Computed values

We ran HSEsol on the neutral magnesium vacancy (VMg) in Mg<sub>3</sub>Y<sub>3</sub>IrAgCu (P3) (periodic cell with 27 atoms) and found that its average DOS within approximately ±0.4 eV of the Fermi level is 0.623 states/eV per atom. We ran r2SCAN+rVV10 on RhMnNi<sub>2</sub>Se<sub>8</sub> (C2/m) (remark: not the ground state) and found that its average DOS within approximately ±0.4 eV of the Fermi level is 0.358 states/eV per atom, its spin polarization P close to the Fermi level is 7.93 %, its Voigt–Reuss–Hill shear modulus is 23.96 GPa, its VRH Young's modulus is 62.64 GPa, its maximum local spin moment is 3.318 μ_B and its energy relative to the composition-weighted average of RhNi<sub>3</sub>Se<sub>8</sub> and RhMn<sub>3</sub>Se<sub>8</sub> in their P-3m1 forms is 15.69 meV atom⁻¹. When Al substituting for Ga in LaCu2GaGe (P4/nmm) (25% Al) is calculated with r2SCAN+SOC, the average DOS within approximately ±0.4 eV of the Fermi level is 0.385 states/eV per atom. When 1T-PtSe2 (P-3m1) is calculated with r2SCAN+rVV10 (remark: doubtful), the average DOS within approximately ±0.4 eV of the Fermi level is 0.231 states/eV per atom. When SFMO (Sr2FeMoO6) (I4/m, tetragonal) is calculated with HSE06, the average DOS within approximately ±0.4 eV of the Fermi level is 0.151 states/eV per atom, the spin polarization P close to the Fermi level is -99.99 % and the maximum local spin moment is 4.032 μ_B. When the neutral magnesium vacancy (VMg) (next to 12 Mg) in Mg<sub>14</sub>ZnGa (P-6m2) (periodic cell with 48 atoms) is calculated with HSE06 (remark: doubtful), the average DOS within approximately ±0.4 eV of the Fermi level is 0.312 states/eV per atom. We ran r2SCAN on neutral interstitial yttrium (Y<sub>i</sub>) in YCuP (P6<sub>3</sub>/mmc) (periodic cell with 24 atoms) and found that its average DOS within approximately ±0.4 eV of the Fermi level is 0.316 states/eV per atom. When the neutral molybdenum vacancy (VMo) in Ta<sub>3</sub>Mo<sub>2</sub> (I4/mmm) (periodic cell with 25 atoms) is calculated with r2SCAN+SOC, the average DOS within approximately ±0.4 eV of the Fermi level is 0.886 states/eV per atom. When the neutral zirconium vacancy (VZr) in ZrTa<sub>3</sub>C<sub>4</sub> (I4/mmm) (periodic cell with 32 atoms) is calculated with r2SCAN, the average DOS within approximately ±0.4 eV of the Fermi level is 0.232 states/eV per atom. We ran HSE06 on a neutral H interstitial in Mg8AuAl2 (Immm) (44-atom cell) and found that its average DOS within approximately ±0.4 eV of the Fermi level is 0.289 states/eV per atom. When Ag2CuIn (C2/m) is calculated with PBEsol, the average DOS within approximately ±0.4 eV of the Fermi level is 0.303 states/eV per atom. We ran PBEsol on WRu<sub>3</sub>CoSi<sub>5</sub> (P4mm) and found that its average DOS within approximately ±0.4 eV of the Fermi level is 0.471 states/eV per atom.